First-principles data

formula & system & functional & remark & result \\
\hline
reaction ZrCpCl3* + SiH3* → ZrCpCl2* + SiH3Cl* on Si-terminated ZrSi2(021) (axes c < a < b) & - & harmonic transition-state theory on RPBE//rev-vdW-DF2 & - & log10 of the forward rate constant in s⁻¹ (200 °C, per site at unit coverages) -1.4; log10 of the forward rate constant in s⁻¹ (300 °C, per site at unit coverages) 1.0; log10 of the forward rate constant in s⁻¹ (400 °C, per site at unit coverages) 2.7; log10 of the backward rate constant in s⁻¹ (300 °C, per site at unit coverages) 4.7 \\
amorphous In-Ga-Zn oxide (In:Ga:Zn = 5:1:3) & In atom (with a share of the trapped electrons; neighbours O at 2.13, 2.18 and 2.29 Å; nearest metal Zn at 2.63 Å; 2.85 Å from the defect) at interstitial H (charge -1; as a hydroxyl; nearest metals Ga at 2.3 Å, Zn at 2.4 Å, In at 2.7 Å, Zn at 2.8 Å and In at 2.9 Å) & LAK on r2SCAN geometries & such values missed their lab check, which had only other elements; a learned potential made the glass; it may ionize in a larger cell; metals trap two of the electrons, and in HSE06 such forms are almost never as stable as charge +1; includes a lasting rearrangement of the glass & quadrupole coupling C_Q of ¹¹⁵In 186 MHz; field-gradient asymmetry η 0.76 \\
bare HfO2(-111) (monoclinic) & reaction InMe2* → InMe* + Me* (further dissociation; following InMe3 → InMe2* + Me*; the grafted In is bonded to two O of the surface), cell area 1.31 nm² & r2SCAN+rVV10 & - & computed gap of the thin slab with its surface states (before the step) 3.29 eV; computed gap of the thin slab with its surface states (at the transition state) 3.18 eV; computed gap of the thin slab with its surface states (with the products adsorbed) 3.11 eV \\
3C-SiC & B_Si–C_Si pair, 3C polytype, charge 0, spin 1/2, about Cs symmetry, nucleus: Si with 4 C at 1.88 to 1.92 Å, 4.32 Å from the atom with the most spin & HSE06 & the isotropic part lacks core polarization & isotropic ²⁹Si hyperfine coupling a -11.4 MHz; axial ²⁹Si hyperfine coupling b (A∥ = a + 2b) -1.90 MHz \\